Simulation summary

At the HSE06-D3(BJ)//r2SCAN+rVV10 level, the reaction Hf* + F* + Hacac(g) → Hf(acac)* + HF(g) at a top Hf atom (originally bonded to 6 F; already out on the surface, 6.3 Å from its lattice site) on fluorinated monoclinic HfO2(-111), with 18.3 F per nm² (in a rebuilt form of the surface, 1.31 nm² cell) (remark: not checked against measurements; the surface has many rebuilt forms, and lower ones may exist; the surface is metastable, as it has a lower form) shows a reaction energy of the ligand's uptake of -1.07 eV.